Computed values

formula; case; theory; remark; 0/-1 trap level above the Si₀.₅Ge₀.₅ valence band edge [eV]; -1/-2 trap level above the Si₀.₅Ge₀.₅ valence band edge [eV]
V_Si near the interface of Si₀.₅Ge₀.₅ grown pseudomorphically on Si(001); 3.5 Å into Si₀.₅Ge₀.₅ from interface no. 1, site having 2 Ge and 2 Si atoms as bonding partners; r2SCAN meta-GGA; "one site in one model; the same calculation in HSE06 missed its lab check"; 0.16; 0.27